1. Fe8Si (I4/mmm), (100) surface, 10.9 Å film: PBEsol (remark: doubtful) mean distance to the nearest neighbour 2.373 Å, distance between the film's outermost nuclei 9.788 Å, shortest distance between two atoms 2.308 Å
2. ZrTi2Se6 (C2/m), sheet, 2 layers: r2SCAN+D3(BJ) mean distance to the nearest neighbour 2.565 Å, height between the outermost atoms 9.441 Å, mean spacing of the layers 6.284 Å
3. BaAu2SnSb (I-4m2, #119), (100) face, d_slab = 4.7 Å: r2SCAN mean distance to the nearest neighbour 2.860 Å, distance between the film's outermost nuclei 2.659 Å, shortest distance between two atoms 2.728 Å
4. BaHfAs2 (R-3m, #166), (11-20) face, d_slab = 4.0 Å: r2SCAN mean distance to the nearest neighbour 2.761 Å, distance between the film's outermost nuclei 2.575 Å, shortest distance between two atoms 2.594 Å
5. Cu4Zn5 (I4/mmm, #139), (100) face, d_slab = 7.9 Å: r2SCAN mean distance to the nearest neighbour 2.496 Å, distance between the film's outermost nuclei 6.843 Å, shortest distance between two atoms 2.464 Å
6. NaAgC2 (P4/mmm, #123), (110) face, d_slab = 10.5 Å: HSE06 mean distance to the nearest neighbour 1.807 Å, distance between the film's outermost nuclei 8.193 Å, shortest distance between two atoms 1.237 Å
7. Pd6Ge2S (P-62m, #189), (10-10) face, d_slab = 17.9 Å: r2SCAN mean distance to the nearest neighbour 2.498 Å, distance between the film's outermost nuclei 16.03 Å, shortest distance between two atoms 2.400 Å
8. InTaO4 (indium orthotantalate) (Cmmm, #65), (100) face, d_slab = 13.5 Å: HSE06 mean distance to the nearest neighbour 1.943 Å, distance between the film's outermost nuclei 13.39 Å, shortest distance between two atoms 1.805 Å